| formula | space group | case | functional | remark | result |
|---|---|---|---|---|---|
| In4Au3SnBi | P3m1 | Cd substituting for In (site 2 of 4), 1 in 16 | hybrid DFT (HSE06) | - | substitution energy E_sub 0.02 eV |
| Ta5MoN6 (tantalum molybdenum nitride) | P31m, #157 | neutral vacant nitrogen site (Va_N) (next to 5 Ta), supercell of 36 atoms | DFT (r2SCAN) | - | density of states within about 0.4 eV of the Fermi energy 0.261 states/eV per atom |
| YFeCrSi2 | I-4m2 | (100) surface, 5.8 Å film | WC | - | density of states within about 0.2 eV of the Fermi energy 0.661 states/eV per atom; spin polarization around the Fermi energy -15.74 %; max. atomic spin moment m_s 2.854 μB |
| Sr2HfPbO6 (strontium hafnium lead oxide) | P2_1/c, #14 | (0 1 0)-oriented surface, 5.9 Å thick film | DFT-PBEsol | - | EA 3.35 eV |
| RhSc2GeSi | C2/m, #12 | - | DFT-PBEsol | - | volume per atom 17.0 Å^3/atom |
| HgCd2SSeTe | C2, #5 | - | optB88-vdW | doubtful: it includes the strain energy of another functional's geometry | ΔE_mix vs. Imm2 Cd3SSeTe and Imm2 Hg3SSeTe -5.716 meV atom⁻¹ |
| La2Zn4Al3Si (lanthanum zinc aluminum silicide) | C222, #21 | - | vdW-DF2 | - | density of states within about 0.4 eV of the Fermi energy 0.297 states/eV per atom |
| TaW4Si10 (tantalum tungsten silicide) | I4/mmm, #139 | - | TM | - | density of states within about 0.4 eV of the Fermi energy 0.173 states/eV per atom |
| In3SbSe2 | I4/mmm, #139 | neutral antisite indium on the antimony sublattice (In_Sb), vs. pure elements, 30 atoms/cell | DFT (r2SCAN) | - | E_form 0.38 eV |
| Au6CuIn2 | P42/mnm | - | HISS | - | calculated bandgap 0.00 eV |
| HfZr2MoC4 (hafnium zirconium molybdenum carbide) | P-1, #2 | - | HSE12s | - | density of states within about 0.4 eV of the Fermi energy 0.267 states/eV per atom |
| ordered HfS0.75SeTe0.25 | P3m1, #156 | - | HSE06+D3(BJ) | - | heat of formation -1.59 eV atom⁻¹ |
| Pu4Bi3Sb (plutonium bismuth antimonide) | Pm-3m, #221 | - | PBEsol+SOC | - | magnetic moment 2.37 μB/atom |
| ordered Sn0.5Ge0.5B2O3F2 | Cm, #8 | - | RPA@r2SCAN | - | heat of formation -2.46 eV atom⁻¹ |
| ordered Cd0.4Zn0.6S0.4Se0.6 | Cm, #8 | neutral vacant zinc site (Va_Zn) (next to 3 S and 1 Se), vs. pure elements, 30 atoms/cell | MACE-MPA-0 (machine-learned potential) | - | E_form 2.79 eV |
| ilmenite TiNiO3 | R-3, #148 | molybdenum dopant on a titanium site (Mo_Ti), x_Mo = 12.5% | DFT (r2SCAN) | not the ground state; doubtful | cell parameter a 5.030 angstrom; c lattice constant 13.78 angstrom; average of the 6 shortest interatomic distances from the doping site 2.015 angstrom; relative variation of the volume per atom 0.611 % |